Calculated properties

Calculations on WZ aluminum arsenide (uniaxial strain ∥ [0001]: -1.2%) with WC+SOC yield a calculated bandgap energy of 1.51 eV. Experimentally, unstrained AlAs (phase not stated) has a band gap of 2.24 eV (4 K).

Calculations on monoclinic Ca4H6BrCl (C2/m) (+0.75% biaxial strain parallel to (010)) with r2SCAN+D3(BJ) yield a static dielectric constant κ of 12.8.

With r2SCAN+D3(BJ), we obtain for Ba2ZrTaO6 (P4/mmm) a mean atomic volume of 14.2 Å3/atom.

With SOGGA, we obtain for Na2HfZr3N6 (Cm) (remark: doubtful) an electron effective mass of 0.74 mₑ.

Calculations on trigonal Sc2O2Se (P-3m1) with HSE yield an elastic constant C13 of 89.25 GPa, an elastic constant C33 of 246.7 GPa, an elastic constant C44 of 91.45 GPa, an isotropic Poisson ratio (VRH) of 0.264, a polycrystalline P-wave velocity of 7.202 km/s and a polycrystalline shear wave velocity of 4.080 km/s.

With rSCAN, we obtain for Li2CdSiSe4 (I-42m) a hole effective mass (harmonic mean over directions) of 1.281 mₑ.

With MACE-MPA-0 (machine-learned potential), we obtain for tetragonal HfTiN2O (I4mm) a heat of formation of -2.18 eV/atom.

With GGA-PBEsol, we obtain for orthorhombic CdBe4S2Se3 (Imm2) (+3% strain along [010], no Poisson relaxation) (remark: without LO-TO splitting) an ω_max(Γ) of 578 cm^-1.

Calculations on PtNiAgAl3 (P4mm) with HSE yield a mean atomic volume of 14.2 Å3/atom.

Calculations on monoclinic Cd2Hg2ZnSe5 (Cm) ((001) in-plane biaxial strain of +1.5%, no out-of-plane cell relaxation) with PET-OMAD-S (machine-learned potential) yield a strain energy of 4.251 meV per atom and an average in-plane normal stress (+ tensile, − compressive) of 1.620 GPa.

Calculations on trigonal ordered Sn0.25Ge0.125Si0.625 (P3m1) with r2SCAN-L yield an electronic DOS in a window of about ±0.2 eV centered on the Fermi energy of 0.051 states/eV per atom.

Calculations on tetragonal YScIn2N4 (I4/mmm) with r²SCAN yield a heat of formation of -0.95 eV/atom.